With DFT (PBEsol), we obtain for tetragonal Al5P4Sb (space group I-4) (remark: doubtful) a me* of 0.32 m0. With hybrid DFT (HSE06), we obtain for rhombohedral In3Al2NP4 (space group R3m) a me* of 0.11 m0. Calculations on orthorhombic YBO2Se (space group Cmc21) with DFT (r2SCAN) yield a me* of 1.35 m0. With AM05, we obtain for trigonal SrAg2Te2 (space group P-3m1) a me* of 0.10 m0. With hybrid DFT (HSE06), we obtain for monoclinic CaAlInO4 (space group P21/m) a me* of 0.37 m0. With r2SCAN+D3(BJ), we obtain for rhombohedral ScGaAl2O6 (space group R3m) a me* of 0.47 m0. Calculations on trigonal Mg2Cd4S3Se3 (space group P3m1) with DFT (r2SCAN) yield a me* of 0.18 m0. With DFT (r2SCAN), we obtain for orthorhombic Tl2SBr3Cl3 (space group Fmm2) a me* of 0.46 m0. With DFT (PBEsol), we obtain for monoclinic In2AlP2As (space group Cm) a me* of 0.07 m0. Calculations on rhombohedral MgSc2HfO6 (space group R3) with BLYP yield a me* of 2.97 m0. Calculations on orthorhombic GaAl2PSb2 (space group Imm2) with TM yield a me* of 0.21 m0. With N12, we obtain for monoclinic Cu2CoIrS4 (space group Pm) (remark: doubtful) a me* of 0.49 m0. Calculations on CdZnAlIn3O8 (space group R3m) with r2SCAN+rVV10 yield a me* of 0.24 m0. Calculations on monoclinic KInSiGeO6 (space group C2) with r2SCAN+D3(BJ) yield a me* of 0.39 m0. Calculations on Pb4S3Se (space group Pmmm) with MS-PBEl (remark: doubtful) yield a me* of 0.17 m0. With DFT (r2SCAN), we obtain for Na2In3Cl5 (space group C2/m) (remark: doubtful) a me* of 0.39 m0. With r2SCAN+D3(BJ)-ATM, we obtain for Li2ZrCl6 (space group R-3) (remark: doubtful) a me* of 3.26 m0. With DFT (r2SCAN), we obtain for rhombohedral BeZn4S3Se2 (space group R3m) a me* of 0.19 m0. Calculations on K4H4TeSSe2 (space group Cm) with optPBE-vdW yield a me* of 0.38 m0. Calculations on orthorhombic ScGeNO2 (space group Imma) with mBJ yield a me* of 0.95 m0. With DFT (r2SCAN), we obtain for monoclinic CuInZrSe3 (space group P21/m) a me* of 0.78 m0. Calculations on rhombohedral Y3Sc2In2N7 (space group R-3m) with DFT (PBEsol) yield a me* of 0.40 m0. Calculations on orthorhombic Cs4Au4Se2TeS (space group Imm2) with DFT (PBEsol) yield a me* of 0.39 m0. Calculations on triclinic Ba4Sn2SeS7 (space group P1) with PBEsol+D3(BJ) yield a me* of 0.43 m0.